Computed values

When Ti2Cr (Cmcm) is calculated with HSE12, the lowest zone-center optical phonon frequency (negative if imaginary) is 86.26 cm^-1.

When potassium gallium disulfide (No. 140) is calculated with r²SCAN, the formation energy from the elements is -1.2 eV per atom.

When ScPt2Pb (No. 225) (lattice fixed to that of ScCo2Pb) is calculated with r²SCAN (remark: without LO-TO splitting), the highest phonon wavenumber at q = 0 (without LO–TO splitting) is 262 cm^-1.

When MgScHf (No. 107) is calculated with r²SCAN, the mean density of states in a window of roughly ±0.2 eV centred on E_F is 0.652 states/eV per atom, the mean magnitude of the group velocity on the Fermi surface is 3.197 10⁵ m/s, the ħω_p (directional average) is 2.894 eV, the free-carrier plasma energy in the ab plane is 3.322 eV, the c-axis Drude plasma frequency is 1.749 eV and the ρ_0λ averaged over transport directions is 23.28 10⁻¹⁶ Ω m².